HfZr3N4 [P-6m2, #187], under biaxial strain of -0.75% in the (0001) plane
functional: GGA-PBEsol
strain perpendicular to the (0001) plane: 0.377 %

InAgO [P4/mmm, #123]
functional: GGA-PBEsol
lowest zone-centre optic mode frequency (negative when imaginary): -78.80 cm^-1

TiW [Pm-3m], -0.5% biaxial strain in the (001) plane
functional: revPBE
D(E) averaged from about 0.2 eV below to about 0.2 eV above EF: 1.612 states/eV per atom
mean carrier speed at the Fermi energy: 4.587 10⁵ m/s

SnSi2Ge3 [Cc, #9], under biaxial strain of -1.5% in the (001) plane
functional: r²SCAN
harmonic mean of the directional hole effective masses: 0.132 m_e
E_strained − E_unstrained: 6.375 meV/atom
avg. in-plane stress (+ = tension): -2.862 GPa

rocksalt cadmium telluride [Fm-3m, #225]
functional: PBE+D3(BJ)
remark: doubtful: it includes the strain energy of another functional's geometry
ΔEf: -0.3 eV/atom
experimental value: CdTe (F-43m): formation enthalpy -92.5 kJ/mol (single crystal, 298 K)

Al4Se3S [P3m1]
functional: LDA
lowest zone-centre optic mode frequency (negative when imaginary): 21.52 cm^-1

4H-germanium carbide [P6_3mc, #186], under biaxial strain of +2% in the (0001) plane
functional: GFN1-xTB (tight binding)
average volume per atom: 13 Å^3/atom

LiMgAuSn [F-43m, #216]
functional: WC
D(E) averaged from about 0.2 eV below to about 0.2 eV above EF: 0.182 states/eV per atom

spinel ZnIn2O4 [Fd-3m]
functional: TASK
calculated minimum direct energy gap: 2.708 eV

Sr2CdAlBi4 [I-4m2], on the lattice of Sr2CdInBi4
functional: GGA-PBE
D(E) averaged from about 0.2 eV below to about 0.2 eV above EF: 0.270 states/eV per atom

YNbC2 [R-3m, #166]
functional: LDA+U
calculated band gap Eg: 0.0 eV

Bi2TaSbO8 [Cm, #8], under biaxial strain of +1.5% in the (010) plane, other dimensions fixed
functional: GGA-PBE
calculated band gap Eg: 2.8 eV